First-principles data

When a B substitutional adjacent to an As substitutional (B(C)–As(C)) in cubic diamond (carbon) (charge 0, atom: B with 3 C at 1.55 Å and 1 As at 1.78 Å, part of the defect) is calculated with HSE06 ΔSCF on r2SCAN geometries (remark: such values missed their lab check, which had only other elements), the core-level B 1s binding-energy shift (relative to B on C's site at charge -1) is 1.08 eV. We ran transition-state theory on rev-vdW-DF2//r2SCAN+rVV10 on (dimethylamino)trimethylsilane adsorbed on Cu(100), with half a layer of Cl in fourfold hollows (c(2×2)) (surface cell area 1.01 nm²) (remark: not checked against measurements) and found that its Arrhenius activation energy of molecular desorption (250 °C) is 0.45 eV, its log10 of the rate constant of molecular desorption in s⁻¹ (150 °C) is 11.5 and its log10 of the rate constant of molecular desorption in s⁻¹ (250 °C) is 12.6.